First-principles data

PdTeSe [P3m1], neutral Pd vacancy, 27-atom cell; PBE; electronic DOS in a window of about ±0.4 eV centered on the Fermi energy: 0.461 states/eV per atom
cadmium zinc selenide CdZn2Se3 [Imm2, orthorhombic], (0 1 0) surface plane, d_slab = 6.2 Å; PBE0@PBE; calculated band gap: 3.24 eV
copper nickel telluride CuNiTe2, slab model of the (10-10) surface, ca. 7 Å thick, outermost tellurium exchanged for selenium; LDA; calculated band gap: 0.00 eV
SnSi2CGe2 [Imm2, orthorhombic], (1 0 0) surface plane, d_slab = 5.6 Å; PET-MAD-S 1.6 (machine-learned potential); surface energy γ: 1.23 J/m2
D03 Fe3Ni, V_Ni⁰, Fe-rich environment, 32 atoms per supercell; PET-OMat-S (machine-learned potential); formation enthalpy: 1.71 eV
tin silicide SnSi3 [Fmm2, orthorhombic], (0 1 0) surface plane, 4.8-Å-thick slab passivated with hydrogen; PET-MAD-S 1.6 (machine-learned potential); excess energy per unit surface area vs. the bulk and free H2 molecules: 0.375 J/m2
ThCr2Si2-type LaNi2As2, (1 0 1) surface plane, d_slab = 7.6 Å; r2SCAN; surface energy γ: 0.97 J/m2
YZnAsO [P4/nmm, tetragonal], (1 0 0) surface plane, d_slab = 4.0 Å; MACE-MPA-0 (machine-learned potential); surface energy γ: 0.71 J/m2
β-Ge3N4 [P63/m], (0001) surface, 4.6 Å film; LDA; ionization potential (IP): 6.41 eV
TiO2, (001) film, about 9 Å thick; HSE06; electron affinity (EA): 3.45 eV
gallium aluminum arsenide Ga3AlAs4 [P3m1, trigonal], (11-20) surface plane, d_slab = 6.0 Å; PBEsol; surface energy γ: 0.68 J/m2
iron boride FeB [Pnma, orthorhombic], (0 0 1) surface plane, d_slab = 5.9 Å; PBEsol; work function: 4.83 eV; vs experimental value: FeB (Pnma): work function 3.6 eV
lithium carbide LiC [Immm, orthorhombic], (0 1 0) surface plane, d_slab = 12.0 Å; PBEsol; ionization potential (IP): 6.21 eV
CdZnCl2Br2 [Cm, monoclinic], free-standing 2D crystal, 1 ML; r²SCAN+D3(BJ); formation enthalpy: -1.22 eV/atom
GeSiN2O [Cc], (010) surface, 5.7 Å film; HSE06@PBE; ionization potential (IP): 7.25 eV
rock-salt YSe [Fm-3m]; PBEsol; electronic DOS in a window of about ±0.4 eV centered on the Fermi energy: 0.512 states/eV per atom